Calculated properties

Crystal; Symmetry; Case; Method; Remark; Result
VTaBi2O8; P2/c; superlattice with a 2 + 2 repeat; HSE06 hybrid DFT; -; cell volume per atom 15.0 Å³ per atom
SnZn2GeAs4; I-4; superlattice with a 1 + 1 repeat; PET-OMAD-S (machine-learned potential); doubtful: a label or description may not fit the structure that was computed; "Voigt–Reuss–Hill shear modulus 32.73 GPa; Hill Young's modulus E_H 83.31 GPa; max. Γ phonon freq. (computed cell) 254.1 cm-1"